{"compound": "α-Al2O3", "space_group": "R-3c", "system": "interstitial Cu", "method": "DFT-HSE06", "remark": "a lower state may be missing; the carriers may be the host's own; less sure for a partly filled d or f shell; the host's gap may be too narrow; this method missed its lab check", "(3+/2+) defect level above the top of the valence band [eV]": 0.76, "(3+/2+) defect level below the bottom of the conduction band [eV]": 7.35, "(2+/1+) defect level above the top of the valence band [eV]": 2.77, "(2+/1+) defect level below the bottom of the conduction band [eV]": 5.34, "(1+/1-) defect level above the top of the valence band [eV]": 7.22, "(1+/1-) defect level below the bottom of the conduction band [eV]": 0.89}
{"compound": "the gas-phase dissociative ionization e⁻ + tBuNHNH2 → CH3C(CH2)(CH3)NHNH2 + H⁺ + 2 e⁻", "system": "parent molecule: tert-butylhydrazine", "method": "PBE0-D3(BJ)//ωB97X-D3(BJ)", "reaction threshold energy from thermochemistry at 0 K [eV]": 17.78}
{"compound": "α-cristobalite SiO2(101) with 4.9 single silanols per nm²", "system": "reaction O-Hf(MeCp)2(OMe)* + H2O + H2O → O-Hf(MeCp)2(OH)* + MeOH + H2O (co-reactant's ligand exchange; following O-H* + Hf(MeCp)2Me(OMe) → O-Hf(MeCp)2(OMe)* + CH4; the grafted Hf is bonded to one O of the surface), 1.63 nm² cell", "method": "transition-state theory on ωB97M-V//r²SCAN+rVV10", "remark": "r2SCAN+rVV10 missed its lab check on barriers; a higher saddle may lie on the way; the products lie above the transition state", "log₁₀ of the first-order rate constant for reaction from the adsorbed state, in s⁻¹, at 100 °C": 0.2, "log₁₀ of the first-order rate constant for reaction from the adsorbed state, in s⁻¹, at 200 °C": 2.5, "log₁₀ of the first-order rate constant for reaction from the adsorbed state, in s⁻¹, at 300 °C": 4.0, "log₁₀ of the first-order rate constant for reaction from the adsorbed state, in s⁻¹, at 400 °C": 5.0}
{"compound": "pristine C54-TiSi2(001)", "system": "reaction Ru(chd)(CO)3 → C9H7O3Ru* + H* (by C-H scission; Ru(chd)(CO)3 = tricarbonyl(1,3-cyclohexadiene)ruthenium), 1.57 nm² periodic slab, gas held at 10 Pa", "method": "transition-state theory on rev-vdW-DF2//r²SCAN+rVV10", "remark": "this method missed its lab check on sticking probabilities; assumes that the H is carried off; includes a rearrangement of the surface; the adsorbed molecule has a nearly broken bond; the product is barely a minimum; the slab has a lower form; with estimated vibrations", "log₁₀ of the net reaction rate per surface site (s⁻¹) at 150 °C, side reactions ignored": 3.8, "log₁₀ of the net reaction rate per surface site (s⁻¹) at 250 °C, side reactions ignored": 4.1, "log₁₀ of the net reaction rate per surface site (s⁻¹) at 350 °C, side reactions ignored": 4.1, "log₁₀ of the net reaction rate per surface site (s⁻¹) at 450 °C, side reactions ignored": 4.1}
{"compound": "Y,Ce-codoped polar orthorhombic (Pca2_1) Hf0.5Zr0.5O2 with Y on 12.5% and Ce on 6.25% of the cation sites and compensating vacancies on 3.12% of the O sites", "system": "no applied stress, one quasirandom Hf13Zr13Y4Ce2O62 supercell, single-domain homogeneous reversal by way of the T phase (P4_2/nmc)", "method": "HSE06 on r²SCAN+rVV10 geometries", "remark": "not checked against measurements; the polar phase is strongly distorted; a more distorted form of the stress-free polar phase is lower; the reversed state isn't stable", "barrier height to the tetragonal (t) phase [meV per formula unit]": 8.7}
{"compound": "O-site N dopant in amorphous InGaZnO (In/Ga/Zn = 3/1/1)", "system": "site: O, original bonds: O–In 2.06 Å, O–In 2.06 Å, O–In 2.17 Å", "method": "DFT-r2SCAN", "remark": "a learned potential made the glass; not checked against measurements, and a related check on crystals missed; a single hole may be bound too weakly; one site in one model", "(1+/0) defect level below the bottom of the conduction band [eV]": 0.48, "(0/1-) defect level below the bottom of the conduction band [eV]": 0.19, "(1+/0) defect level above the top of the valence band [eV]": 0.72, "(0/1-) defect level above the top of the valence band [eV]": 1.00}
{"compound": "VO3", "space_group": "C2/m", "method": "rev-vdW-DF2", "remark": "has imaginary modes; open d shells are described poorly without a U; on a k-mesh that can miss the band edges", "theoretical E_g [eV]": 0.04}
{"compound": "monoclinic HfO2", "space_group": "P21/c", "system": "Y on Hf's site, charge -1, no free-carrier scattering, 1e20 defects/cm³, averaged over directions", "method": "HSE06 (partly with r²SCAN force constants) + T-matrix and Boltzmann transport", "remark": "the same calculation in r2SCAN missed its lab check on dopants that give free carriers; the defect's scattering is probably a little low; the host's anharmonic force constants fit less well than usual", "drop in κ_lat at T = 300 K [%]": 6.1, "increase in thermal resistivity at 300 K [m K/kW]": 5.0}
{"compound": "hydroxylated wurtzite ZnO(0001) surface with 5.6 OH per nm² in bridge sites", "system": "C atom (in C2H6In; bonded to 3 H and In; one of 2 alike) of the adsorbed product of the step O-H* + InMe3 → O-InMe2* + CH4, areal coverage of 0.92 per square nanometer", "method": "r²SCAN on r²SCAN+rVV10 geometries", "remark": "the slab has an unscreened polarization field; the product may have lower forms", "initial-state Bader charge of C (no core hole) [e]": -0.35, "atoms-in-molecules (AIM) charge on C with the core vacancy present and its charge counted [e]": -1.17, "increase in the adsorbate's Bader electron population with the core hole (an overestimate of the charge transfer)": 0.16}
{"compound": "Ni(CH2CCH2)Cp adsorbed on Ni-terminated δ-Ni2Si(100) (axes b < a < c)", "method": "r²SCAN+rVV10//rev-vdW-DF2", "remark": "the same calculation in rev-vdW-DF2 missed its lab check", "formation energy E_f with respect to solid nickel and gaseous CH4 and H2 [eV]": 8.15}
{"compound": "HF adsorbed on hydroxylated tetragonal SrTiO3(001), SrO-ended, with 3.3 OH that bridge two Sr and 3.3 lattice OH per nm²", "system": "coverage 0.83 per nm², reacted: split into F (on Sr) and H (on O), 1 F-H bond opened", "method": "r²SCAN+rVV10", "remark": "not checked against measurements; the real surface's reconstruction is left out; the surface is metastable, as it has a lower form", "reactive adsorption energy from the gas (negative if exothermic) [eV]": -1.93}
{"compound": "Zr2PbC", "space_group": "P63/mmc", "system": "r²SCAN geometry", "method": "LAK", "Fermi velocity averaged over the Fermi surface [×10⁵ m/s]": 7.09}
{"compound": "Al(111)/w-Al0.67Sc0.33N(0001)/Al(111) capacitor in short circuit", "system": "8 cation planes thick, ordered alloy with zigzag chains of the rarer cation, fcc Al strained to fit the film, abrupt single-domain model, with 1/3 O added for each outermost cation at its top interface, polarized away from the top interface", "method": "PBEsol on r²SCAN+rVV10 geometries", "remark": "not checked against measurements; an electrode reconstructed", "out-of-plane electric field E_film (negative if opposed to the polarization P) [MV/cm]": -4.7}
{"compound": "a-InZnO (In:Zn = 1:1)", "system": "In atom (bonded to 4 O and 1 H; to 5 O without the defect; 1.79 Å from the defect) at interstitial H (charge -1; as H on metal; nearest metals Zn at 1.7 Å, In at 1.8 Å, Zn at 2.7 Å, Zn at 2.8 Å and Zn at 2.8 Å)", "method": "HSE06 on r²SCAN geometries", "remark": "such values missed their lab check, which had only other elements; a learned potential made the glass; usually not the lowest form at this charge", "¹¹⁵In NQCC (C_Q) [MHz]": 334}
{"compound": "TaN (tantalum mononitride)", "space_group": "Fm-3m", "system": "O randomly substituted for N, 6% of N sites, equivalent to 2.9 per 100 total lattice sites", "method": "DFT-PBEsol", "remark": "the perfect host distorts too; part may come from the host's own distortion", "root mean square deviation (RMSD) of atomic positions from the lattice sites [Å]": 0.19, "largest principal strain against the perfect crystal at equal volume (in any cell, uncertain by up to 2 points) [%]": 3.0}
{"compound": "the reaction 2 RuCp2(g) + 3 SiH4(g) → Ru2Si3(s) + 2 CpH(g) + 5 C2H4(g)", "method": "r²SCAN+rVV10//rev-vdW-DF2", "remark": "this method missed its lab check, putting depositions too far uphill", "electronic contribution to the reaction energy [eV]": -3.80, "thermodynamic driving force as ΔG of reaction at 200 °C, each gas at 1 bar [eV]": -5.10, "thermodynamic driving force as ΔG of reaction at 300 °C, each gas at 1 bar [eV]": -5.50, "thermodynamic driving force as ΔG of reaction at 400 °C, each gas at 1 bar [eV]": -5.89}